Relaxed structures from a DFT study of O on N's site next to Si on B's site in BN (P63/mmc); at the measured lattice

They can include metastable forms, forms that only their symmetry keeps from distorting, and reference structures, such as a clean host or a free molecule. Many lattices were held, and may come from another functional. Learned potentials proposed many of the starting structures, and made any amorphous part.

A supercell with the defect (47 B, 47 N, 1 O and 1 Si atoms, charge -2), relaxed in r2SCAN:
96
Lattice="7.512 0 6.661 -7.512 0 6.661 0 -8.6741 -6.661" pbc="T T T"
N -1.005 -7.961 -4.967
B 0.237 -7.22 -4.991
B -2.635 -5.765 -1.77
B 2.411 -5.791 -1.817
N -1.361 -5.054 -1.779
B 3.652 -7.967 -1.713
B -1.363 -7.945 -1.663
N -2.613 -7.225 -1.68
N -0.108 -7.222 -1.692
N 2.398 -7.242 -1.749
B -0.109 -5.77 -1.732
N 1.152 -5.063 -1.718
B -3.861 -7.96 -1.63
B 1.143 -7.948 -1.646
B 1.161 -3.61 -1.62
N -0.103 -2.891 -1.648
B 3.964 -5.181 0.965
N 2.737 -5.83 1.428
N 5.233 -5.809 1.381
N 4.001 -7.974 1.607
N -3.513 -7.892 1.648
N -1.01 -7.929 1.62
B 2.745 -7.254 1.586
B -2.258 -7.191 1.61
B 0.244 -7.225 1.623
B 5.251 -7.241 1.574
N -4.786 -5.755 1.621
N -2.261 -5.754 1.612
N 0.243 -5.789 1.614
B 1.507 -5.077 1.622
B -3.522 -5.038 1.634
N 1.489 -7.965 1.667
N -6.017 -7.934 1.725
B -4.775 -7.194 1.664
B -6.046 -5.043 1.65
B -0.997 -5.047 1.651
N -3.512 -3.602 1.66
N -0.971 -3.609 1.713
B -2.24 -2.896 1.702
N -2.243 -1.453 1.72
B 0.326 -2.917 1.838
B -0.978 -0.739 1.768
N 1.564 -3.677 1.89
N 0.284 -1.455 1.879
B 1.539 -0.712 1.908
N 2.809 -1.354 2.09
Si 3.19 -3.052 2.511
B 3.56 -3.554 4.537
N -3.861 -5.096 4.733
B -2.617 -5.793 4.808
N 3.636 -5.064 4.828
N -2.602 -7.246 4.868
N -1.358 -5.062 4.914
B 6.137 -3.599 4.918
N 4.906 -2.875 4.883
B -1.35 -7.957 4.969
B 1.153 -7.958 5.031
N -0.098 -7.229 4.979
N 2.401 -7.232 5.025
B -0.103 -5.774 4.969
B 2.409 -5.775 4.963
N 1.145 -5.053 5.017
B -1.367 -3.604 4.994
N -2.596 -2.887 5
B -2.608 -1.465 5.04
B 4.907 -1.458 5.014
N -1.358 -0.715 5.032
N 6.164 -0.722 5.042
B 1.145 -3.596 5.133
N -0.114 -2.884 5.101
B -5.106 -1.477 5.112
B -0.112 -1.44 5.101
N -3.859 -0.729 5.083
N 3.65 -0.726 5.073
N -5.113 -2.905 5.163
N 2.367 -2.873 5.231
B 2.384 -1.452 5.178
N 1.137 -0.708 5.15
B -3.827 -3.704 5.366
O -3.612 -4.08 6.854
B -1.06 -5.048 8.221
N 0.21 -5.77 8.286
N 1.46 -3.604 8.348
B 2.735 -2.894 8.339
B -1.009 -0.698 8.317
B 4.009 -0.739 8.342
N -1.089 -3.6 8.355
B 0.189 -2.891 8.355
N 2.744 -1.451 8.365
N -2.259 -1.39 8.368
N 0.228 -1.442 8.355
B 1.489 -0.734 8.354
B -2.356 -2.836 8.486
B -3.502 -0.644 8.468
B -0.099 -1.451 11.707
N 1.154 -0.729 11.725

A supercell with the defect (47 B, 47 N, 1 O and 1 Si atoms, charge -2), relaxed in HSE06:
96
Lattice="7.512 0 6.661 -7.512 0 6.661 0 -8.6741 -6.661" pbc="T T T"
N -1.005 -7.956 -4.97
B 0.236 -7.214 -4.99
B -2.635 -5.771 -1.774
B 2.411 -5.796 -1.798
N -1.361 -5.06 -1.78
B -1.363 -7.95 -1.662
B 3.653 -7.971 -1.713
N -2.614 -7.23 -1.68
N -0.108 -7.226 -1.69
N 2.398 -7.248 -1.741
B -0.109 -5.775 -1.728
N 1.152 -5.068 -1.708
N -0.103 -2.896 -1.654
B -3.861 -7.965 -1.632
B 1.143 -7.953 -1.649
B 1.162 -3.614 -1.614
B 3.961 -5.181 0.977
N 2.735 -5.827 1.439
N 5.231 -5.805 1.388
N 4.001 -7.969 1.606
N -1.011 -7.922 1.627
B 2.744 -7.251 1.588
B -2.258 -7.184 1.624
B 0.243 -7.219 1.627
B 5.251 -7.237 1.575
N 0.242 -5.783 1.621
N -4.787 -5.749 1.633
N -2.262 -5.748 1.625
B 1.504 -5.072 1.627
B -3.523 -5.033 1.644
N 1.487 -7.961 1.663
N -6.018 -7.928 1.728
N -3.513 -7.884 1.662
B -4.776 -7.187 1.675
B -6.047 -5.037 1.652
B -0.998 -5.042 1.658
N -3.513 -3.597 1.662
N -0.972 -3.604 1.714
B -2.24 -2.891 1.701
N -2.243 -1.448 1.714
B 0.325 -2.912 1.832
B -0.978 -0.734 1.761
N 1.56 -3.672 1.885
N 0.284 -1.449 1.868
B 1.538 -0.706 1.902
N 2.807 -1.349 2.08
Si 3.192 -3.047 2.497
B 3.563 -3.56 4.52
B -2.616 -5.798 4.83
N -3.86 -5.103 4.764
N 3.637 -5.069 4.816
N -2.601 -7.251 4.879
N -1.357 -5.067 4.93
B 6.138 -3.603 4.909
N 4.907 -2.88 4.863
B -1.349 -7.963 4.968
B 1.154 -7.963 5.026
N -0.098 -7.235 4.979
N 2.402 -7.237 5.019
B -0.102 -5.78 4.971
B 2.41 -5.78 4.953
N 1.146 -5.059 5.009
B -1.367 -3.609 5.007
N -2.596 -2.892 5.027
B 4.908 -1.463 4.995
N -1.359 -0.72 5.034
N 6.164 -0.727 5.029
B 1.144 -3.601 5.114
N -0.113 -2.888 5.093
B -5.106 -1.483 5.115
B -2.608 -1.471 5.051
B -0.112 -1.445 5.093
N -3.859 -0.734 5.087
N 1.137 -0.713 5.133
N 3.651 -0.732 5.055
N -5.114 -2.91 5.176
N 2.365 -2.876 5.198
B 2.384 -1.456 5.153
B -3.827 -3.71 5.396
O -3.623 -4.079 6.871
B -1.061 -5.042 8.223
N 0.209 -5.763 8.288
N 1.46 -3.598 8.341
B 0.19 -2.885 8.347
B 2.734 -2.889 8.332
N 0.228 -1.436 8.347
B -1.008 -0.69 8.319
B 1.489 -0.729 8.345
B 4.008 -0.735 8.335
N -1.088 -3.592 8.352
N -2.256 -1.38 8.374
N 2.744 -1.446 8.353
B -2.35 -2.823 8.485
B -3.502 -0.638 8.473
B -0.099 -1.456 11.698
N 1.154 -0.734 11.72

A supercell with the defect (47 B, 47 N, 1 O and 1 Si atoms, charge -2), relaxed in PBEsol:
96
Lattice="7.512 0 6.661 -7.512 0 6.661 0 -8.6741 -6.661" pbc="T T T"
N -0.995 -7.965 -4.962
B 0.249 -7.228 -4.984
B -2.644 -5.761 -1.764
B 2.399 -5.784 -1.802
N -1.371 -5.05 -1.782
B 3.642 -7.96 -1.717
B -1.373 -7.94 -1.664
N -2.624 -7.219 -1.674
N -0.118 -7.216 -1.694
N 2.388 -7.236 -1.748
B -0.119 -5.765 -1.732
N 1.141 -5.057 -1.71
B -3.872 -7.954 -1.622
B 1.133 -7.943 -1.648
B 1.151 -3.604 -1.61
N -0.114 -2.886 -1.648
B 3.981 -5.165 0.968
N 2.75 -5.827 1.4
N 5.244 -5.809 1.374
N 1.501 -7.968 1.643
N 4.012 -7.976 1.591
N -1.001 -7.939 1.605
B 2.757 -7.255 1.561
B -2.248 -7.201 1.606
B 0.254 -7.232 1.604
B 5.262 -7.243 1.567
N -4.774 -5.763 1.633
N -2.25 -5.762 1.615
N 0.253 -5.794 1.599
B -0.987 -5.054 1.649
B 1.516 -5.08 1.607
B -3.511 -5.046 1.64
N -6.006 -7.944 1.739
N -3.503 -7.903 1.652
B -4.764 -7.204 1.675
B -6.033 -5.051 1.653
N -3.501 -3.609 1.664
N -0.96 -3.614 1.719
B -2.229 -2.902 1.708
N -2.232 -1.457 1.725
B -0.968 -0.743 1.78
N 1.572 -3.683 1.896
B 0.335 -2.923 1.852
N 0.292 -1.461 1.901
B 1.549 -0.721 1.929
N 2.819 -1.367 2.106
Si 3.206 -3.073 2.525
B 3.555 -3.555 4.552
B -2.626 -5.786 4.818
N -3.871 -5.088 4.769
N 3.627 -5.058 4.84
N -2.613 -7.239 4.864
N -1.368 -5.056 4.918
B 6.128 -3.594 4.914
N 4.893 -2.873 4.879
B -1.361 -7.952 4.965
B 1.142 -7.953 5.036
N -0.109 -7.225 4.979
N 2.39 -7.226 5.035
B -0.114 -5.77 4.969
B 2.398 -5.77 4.972
N 1.134 -5.049 5.018
B -1.377 -3.599 4.99
N -2.608 -2.88 4.993
B -2.619 -1.458 5.036
B 4.896 -1.452 5.008
N -1.369 -0.709 5.025
N 6.152 -0.717 5.036
B 1.134 -3.592 5.13
N -0.124 -2.878 5.096
B -5.117 -1.471 5.123
B -0.122 -1.435 5.096
N -3.87 -0.723 5.089
N 1.127 -0.703 5.147
N 3.64 -0.721 5.066
N -5.121 -2.9 5.183
N 2.359 -2.869 5.219
B 2.375 -1.445 5.172
B -3.832 -3.692 5.384
O -3.581 -4.034 6.872
B -1.044 -5.055 8.217
N 0.223 -5.778 8.285
N -1.076 -3.608 8.35
N 1.472 -3.61 8.342
B 0.201 -2.898 8.344
B 2.746 -2.9 8.333
N -2.252 -1.407 8.349
N 0.239 -1.449 8.337
B -1.002 -0.71 8.297
B 1.5 -0.738 8.335
B 4.02 -0.743 8.334
N 2.756 -1.455 8.353
B -2.348 -2.856 8.473
B -3.493 -0.659 8.469
B -0.11 -1.446 11.707
N 1.143 -0.724 11.729

A supercell with the defect (47 B, 47 N, 1 O and 1 Si atoms, charge -2), relaxed in RPBE:
96
Lattice="7.512 0 6.661 -7.512 0 6.661 0 -8.6741 -6.661" pbc="T T T"
N -0.996 -7.964 -4.961
B 0.249 -7.228 -4.992
N 2.389 -7.237 -1.753
B -2.643 -5.762 -1.771
B 2.4 -5.785 -1.82
N -1.37 -5.05 -1.783
B 3.642 -7.962 -1.713
B -1.371 -7.941 -1.671
N -2.623 -7.22 -1.686
N -0.116 -7.218 -1.698
B -0.118 -5.766 -1.736
N 1.142 -5.058 -1.718
B -3.87 -7.955 -1.63
B 1.134 -7.945 -1.643
B 1.152 -3.606 -1.611
N -0.113 -2.887 -1.631
B 3.981 -5.16 0.968
N 2.751 -5.824 1.41
N 5.243 -5.807 1.382
N 4.011 -7.974 1.612
N -3.504 -7.905 1.619
N -1.002 -7.94 1.6
B 2.757 -7.252 1.582
B -4.765 -7.204 1.646
B -2.249 -7.202 1.581
B 0.253 -7.231 1.61
B 5.261 -7.241 1.577
N -4.775 -5.763 1.605
N -2.251 -5.762 1.581
N 0.253 -5.793 1.593
B -6.034 -5.05 1.65
B -0.987 -5.053 1.629
B 1.516 -5.078 1.612
B -3.512 -5.045 1.613
N 1.5 -7.966 1.672
N -6.006 -7.945 1.719
N -3.502 -3.608 1.651
N -0.96 -3.613 1.701
B -2.23 -2.901 1.697
N -2.233 -1.456 1.726
B 0.335 -2.922 1.846
B -0.969 -0.742 1.777
N 1.574 -3.681 1.902
N 0.292 -1.46 1.895
B 1.549 -0.721 1.918
N 2.818 -1.366 2.106
Si 3.203 -3.069 2.54
B 3.552 -3.55 4.559
N -3.871 -5.087 4.729
B -2.625 -5.788 4.791
N 3.628 -5.059 4.837
N -2.612 -7.241 4.851
N -1.366 -5.057 4.89
B 6.128 -3.595 4.927
N 4.895 -2.872 4.902
B -1.36 -7.952 4.966
B 1.143 -7.954 5.036
N -0.108 -7.226 4.973
N 2.392 -7.228 5.03
B -0.112 -5.77 4.959
B 2.4 -5.772 4.97
N 1.136 -5.05 5.021
B -1.375 -3.6 4.971
N -2.607 -2.881 4.961
B -2.617 -1.459 5.021
B 4.897 -1.453 5.032
N -1.367 -0.71 5.019
B 1.136 -3.593 5.145
N -0.123 -2.881 5.102
B -5.116 -1.472 5.12
B -0.121 -1.436 5.104
N -3.868 -0.724 5.082
N 3.641 -0.721 5.094
N 6.153 -0.717 5.057
N -5.12 -2.901 5.172
B 2.376 -1.448 5.202
N 1.128 -0.704 5.169
N 2.362 -2.872 5.259
B -3.83 -3.693 5.355
O -3.576 -4.037 6.86
B -1.045 -5.055 8.229
N 0.223 -5.777 8.286
B 2.744 -2.899 8.346
N -2.255 -1.41 8.348
B -1.004 -0.712 8.307
N -1.079 -3.609 8.373
N 1.47 -3.61 8.361
B 0.198 -2.898 8.372
N 2.755 -1.454 8.384
N 0.238 -1.449 8.369
B 1.499 -0.737 8.369
B 4.018 -0.741 8.352
B -2.355 -2.859 8.487
B -3.495 -0.66 8.456
B -0.109 -1.447 11.724
N 1.145 -0.724 11.739
